First-principles data

derived from AMSET without the carriers' screening of phonons (r2SCAN's bands fitted to HSE06's, with spin-orbit coupling), and from the phonons' Boltzmann equation (r2SCAN) gives Zn2AsI (I-42d) a peak p-type ZT at 900 K with the lattice thermal conductivity scaled from 300 K of 1.169.

derived from AMSET without the carriers' screening of phonons (r2SCAN's bands fitted to HSE06's, with spin-orbit coupling), and from the phonons' Boltzmann equation (r2SCAN) predicts that MgB4 (Pnma) has a peak p-type ZT at 900 K with the lattice thermal conductivity scaled from 300 K of 0.176.

derived from AMSET without the carriers' screening of phonons (r2SCAN's bands fitted to HSE06's, with spin-orbit coupling), and from the phonons' Boltzmann equation (r2SCAN) predicts that PbLa2S4 (I-42d) has a peak p-type ZT at 900 K with the lattice thermal conductivity scaled from 300 K of 1.21.

derived from AMSET without the carriers' screening of phonons (r2SCAN's bands fitted to HSE06's, with spin-orbit coupling), and from the phonons' Boltzmann equation (r2SCAN+rVV10) predicts that Mg2TaN3 (Cmc21) has a peak p-type ZT at 900 K with the lattice thermal conductivity scaled from 300 K of 0.055.

derived from AMSET without the carriers' screening of phonons (r2SCAN's bands fitted to HSE06's, with spin-orbit coupling), and from the phonons' Boltzmann equation (r2SCAN) gives MgZn3Te4 (I-42m) a peak p-type ZT at 900 K with the lattice thermal conductivity scaled from 300 K of 0.357.

derived from AMSET without the carriers' screening of phonons (r2SCAN's bands fitted to HSE06's, with spin-orbit coupling), and from the phonons' Boltzmann equation (r2SCAN) predicts that Na2MgGeO4 (Pc) has a peak p-type ZT at 900 K with the lattice thermal conductivity scaled from 300 K of 0.0186.

derived from AMSET without the carriers' screening of phonons (r2SCAN's bands fitted to HSE06's, with spin-orbit coupling), and from the phonons' Boltzmann equation (r2SCAN+rVV10) gives BaSnS3 (Pnma) a peak p-type ZT at 900 K with the lattice thermal conductivity scaled from 300 K of 0.393.

derived from AMSET without the carriers' screening of phonons (r2SCAN's bands fitted to HSE06's, with spin-orbit coupling), and from the phonons' Boltzmann equation (r2SCAN) predicts that Ruddlesden–Popper Sr3Sn2O7 (Cmc21) has a peak p-type ZT at 900 K with the lattice thermal conductivity scaled from 300 K of 0.080.

derived from AMSET without the carriers' screening of phonons (r2SCAN's bands fitted to HSE06's, with spin-orbit coupling), and from the phonons' Boltzmann equation (r2SCAN+rVV10) predicts that SrGa4Se7 (Pmn21) has a peak p-type ZT at 900 K with the lattice thermal conductivity scaled from 300 K of 0.455.

derived from AMSET without the carriers' screening of phonons (r2SCAN's bands fitted to HSE06's, with spin-orbit coupling), and from the phonons' Boltzmann equation (r2SCAN) gives Cu3NbTe2Se2 (Cmm2) a peak p-type ZT at 900 K with the lattice thermal conductivity scaled from 300 K of 1.075.